In2La4O (I4/mmm, no. 139)
functional: DFT-r2SCAN
C33: 74.28 GPa
C44: 18.65 GPa
Poisson's ratio from the Hill-averaged bulk and shear moduli: 0.299
longitudinal sound velocity v_l (polycrystalline): 3.803 km/s
transverse wave speed c_T in a polycrystalline solid: 2.038 km/s
Θ_D (elastic): 217.3 K

CrPTi (P-62m, no. 189)
functional: DFT-r2SCAN
C33: 338.1 GPa
C44: 155.2 GPa
Poisson's ratio from the Hill-averaged bulk and shear moduli: 0.247
longitudinal sound velocity v_l (polycrystalline): 8.273 km/s
transverse wave speed c_T in a polycrystalline solid: 4.798 km/s
Θ_D (elastic): 680.7 K